DFT results

We ran ωB97M-V//r2SCAN+rVV10 on the reaction Zr* + 4 F* + 2 NH3(g) → Zr vacancy + ZrF4(NH3)2(g) at a top Zr atom (originally bonded to 6 F; already out on the surface, 6.4 Å from its lattice site) on F-covered monoclinic ZrO2(-111), 18.0 F atoms/nm² (after surface restructuring, in a cell of 1.33 nm²) (remark: not checked against measurements; the last uptake includes an O atom's return to its site; the surface has many rebuilt forms, and lower ones may exist; the surface is metastable, as it has a lower form) and found that its overall energy of reaction per atom etched is 0.63 eV.